Simulation summary

orthorhombic ClOV (space group #59), two-dimensional structure, number of layers: 1
functional: LDA
work function Φ: 5.50 eV

AgAl3 (space group C2/m)
functional: PBE
mean atomic volume: 16.9 Å³ per atom

trigonal Se$_{3}$TeTi$_{2}$ (space group #156)
functional: PBE+D3(BJ)
lattice parameter along the a axis: 3.491 Å
lattice constant c: 12.63 Å
volumetric mass density: 5.737 g/cm^3
avg. NN distance r$_{NN}$: 2.591 Å
mean separation ⟨d⟩ between selenium and its 3 closest neighbors: 2.555 Å

orthorhombic BNi(001) surface (space group #63), film thickness 10.4 Å
functional: PBE
remark: doubtful: it includes the strain energy of another functional's geometry
γ$_{surf}$: 2.45 J m-2

MoPt2-type Ni$_{2}$V(010) surface, film thickness 3.5 Å
functional: PBEsol
avg. NN distance r$_{NN}$: 2.381 Å
height difference between the highest and lowest nuclei in the film: 1.742 Å
minimum distance between any two atoms: 2.381 Å

Pb3Se2Te (space group I4/mmm), (110) surface, 12.5 Å film
functional: PBE
remark: doubtful: it includes the strain energy of another functional's geometry
γ$_{surf}$: 0.07 J m-2

trigonal Au$_{5}$CuSn$_{6}$(10-10) surface (space group #164), film thickness 7.5 Å
functional: r2SCAN
remark: doubtful: it includes the strain energy of another functional's geometry
γ$_{surf}$: 0.71 J m-2

Ca3Cu2O4Cl2 (space group I4/mmm), (101) surface, 11.5 Å film
functional: SevenNet-l3i5 (machine-learned potential)
γ$_{surf}$: 0.75 J m-2

η-MgZn2 (space group P63/mmc), (10-10) surface, 8.9 Å film
functional: PBEsol
remark: doubtful
electronic density of states near the Fermi level (within about 0.2 eV): 0.303 states/eV per atom

orthorhombic GeSiSn(100) surface (space group #44), 8.3 Å film with H-terminated surfaces
functional: PBEsol
calculated band gap E$_{g}$: 0.70 eV

tetragonal Au$_{3}$CuIn$_{2}$(110) surface (space group #99), film thickness 7.5 Å
functional: WC
electronic density of states near the Fermi level (within about 0.2 eV): 0.390 states/eV per atom

tolbachite (CuCl2) (space group C2/m), sheet, 3 layers
functional: PBE
IP: 6.60 eV